IrAl(001)/PbZr$_{0.5}$Ti$_{0.5}$O$_3$(001)/IrAl(001) capacitor (P4mm film, Ir-terminated electrodes) under short-circuit boundary conditions, 16 cation planes thick, ending in (Zr,Ti)O2 below and PbO above, ordered alloy, CsCl-type IrAl strained to fit the film, abrupt single-domain model, polarized toward the top interface, planes counted from the interface that the polarization points away from / r2SCAN+rVV10 (remark: not checked against measurements; the electrode is strained by up to 5.7%) / avg. cation Bader charge, cation plane no. 7: 2.45 e / avg. cation Bader charge, cation plane no. 8: 1.40 e / avg. cation Bader charge, cation plane no. 9: 2.45 e / avg. cation Bader charge, cation plane no. 10: 1.40 e / avg. cation Bader charge, cation plane no. 11: 2.45 e / avg. cation Bader charge, cation plane no. 12: 1.40 e
the aqueous conversion of [Ba(NO3)(H2O)8]⁺ (capped square antiprismatic, singlet, ligand bound by 1 O) to [Ba(NO3)(H2O)6]⁺ (dodecahedral, singlet, ligand bound by 2 O), balanced by liquid water; ligand, in any protonation state: nitrate / ωB97M-V/SMD//B3LYP-D4 with no outer waters (remark: not checked against measurements) / ΔG⦵ at 25 °C: -9.9 kJ mol⁻¹
adsorbate-free Rh(111), band of the rock of CH3 bonded to N (the 3rd highest in wavenumber of 3 such; one mode per cell) at the reacting site before the step NMe2* + H* → HNMe2 (earlier: HNMe2 dissociates at a bond to H), lateral cell size 1.0 nm² / r2SCAN+rVV10 (remark: such values missed their lab check in r2SCAN+rVV10) / harmonic wavenumber: 1064 cm⁻¹ / harmonic vibrational frequency upon H-to-D isotopic substitution: 820 cm⁻¹
MoN (space group Pnma), Au at the Mo position / PBEsol on r2SCAN geometries (remark: not checked against measurements; the perfect host can distort, which makes this less sure) / solution energy of Au relative to bulk Au and bulk Mo: 4.88 eV
Pca2₁ ZrO$_2$ with Sr on 6.25% and Ta on 12.5% of the cation sites, no applied stress, Zr$_{26}$Ta$_4$Sr$_2$O$_{64}$ quasirandom supercell (one configuration), homogeneous reversal via polar-spacer layer interchange / r2SCAN+rVV10 (remark: the band's highest image may be no saddle; another path to the same state is lower) / transition-state volume per cation: 36.44 Å³ / calculated energy gap (at the transition state): 4.21 eV
wurtzite GaN (space group P63mc), interstitial Pt, charge +1, spin 1/2, about C1 symmetry, nucleus: Pt with 3 N at 1.95 to 2.45 Å and 5 Ga at 2.23 to 2.67 Å, part of the defect and with the most spin / r2SCAN on HSE06 geometries (remark: transition-metal guests' couplings missed their lab check; much of the isotropic part may be the PAW potential's error; the orbital term is left out, and may be large; in a test radical the isotropic part was over 25% off the all-electron value) / average of the three principal values of the ¹⁹⁵Pt hyperfine tensor: -341 MHz
(101) surface of α-cristobalite SiO$_2$ with 4.9 Q³ silanols/nm², band of the O-H stretch of weakly hydrogen-bonded OH bonded to Si (the higher in wavenumber of 2 such; 3 modes per cell) at the reacting site after the step O-SiMe3* + [AlMe2(OiPr)]2 → O-Al2Me3(OiPr)2* + SiMe4 (earlier: SiMe3(NMe2) binds at O-H and loses NMe2 as HNMe2), lateral cell size 1.6 nm² / rev-vdW-DF2 (remark: the product may have lower forms) / average length of the stretching bonds: 0.976 Å
decomposition of surface-bound Si$_2$H$_6$ to surface-bound SiH$_3$SiH$_2$ and H on Si-terminated PtSi(011) (b < a < c) bearing an F precoverage of 5.1 per nm², simulation cell of 1.58 nm² in the surface plane / rev-vdW-DF2 (remark: not checked against measurements; it may split as it lands) / ΔE$_{rxn}$ (species adsorbed separately): 0.04 eV